Crystal  Space group  Case  Functional  Result  lab value
Ca2HfTiO6  I4/m  +0.8% uniaxial strain along [100]  DFT-PBEsol  calculated smallest direct gap 2.913 eV  -
Al6N5Sb  R3  -  DFT-HSE06  calculated smallest direct gap 2.237 eV; shear modulus (Hill average) 81.89 GPa; Young's modulus (Hill average) 208.3 GPa; elastic constant C11 271.3 GPa; elastic constant C12 103.3 GPa; elastic constant C13 82.85 GPa  -
monoclinic Na₂Cr₂O₇  C2/m  -  DFT-PBEsol  calculated smallest direct gap 2.447 eV  -
cubic Ne  Im3̄m  biaxial ε_∥ = +2%, (001) plane  revPBE0  calculated smallest direct gap 15.78 eV  unstrained Ne (solid, Fm-3m): band gap = 21.6 eV
C9H11ClN2O  P-1  at 2 GPa  HSE06+D3  calculated smallest direct gap 3.589 eV  -
tetragonal SiGe₇  P4̄m2  uniaxial [001] strain of +1.5%  M06  calculated smallest direct gap 1.190 eV  -
triclinic NaSbV₄O₁₂  P1̄  +3% (001) biaxial strain, out-of-plane dimension fixed  WC  calculated smallest direct gap 1.612 eV  -
tetragonal CaMoSe₄  I4₁/a  -  LC-ωPBE  calculated smallest direct gap 5.170 eV  -
cubic InN  F4̄3m  -  B3LYP  calculated smallest direct gap 0.795 eV  band gap = 0.61 eV (zincblende, direct)
GeCl2Br2  C2/c  at 3 GPa  HSE06+D3  calculated smallest direct gap 4.616 eV  -
monoclinic Ca₂BiNbO₆  C2/m  uniaxial [010] strain of -3%  DFT-r2SCAN  calculated smallest direct gap 2.360 eV  -
hexagonal Lu₂CN₂O₂  P6₃/mmc  -  DFT-HSE06  calculated smallest direct gap 5.176 eV; hole mass (harmonic mean over directions) 2.312 m_e  -
hexagonal WMo₃Se₈  P6̄m2  -  HSE06+D3  calculated smallest direct gap 1.815 eV; hole mass (harmonic mean over directions) 0.942 m_e  -
hexagonal SrCaNI  P6₃mc  -  BEEF-vdW  calculated smallest direct gap 2.245 eV  -
orthorhombic C₁₈Br₆  Fdd2  at 4.5 gigapascals  evGW@r2SCAN  calculated smallest direct gap 2.443 eV  -
rhombohedral ScAl₃N₄  R3m  -2.25% (112̄0) biaxial strain, out-of-plane dimension fixed  DD-r2SCANH  calculated smallest direct gap 5.112 eV  -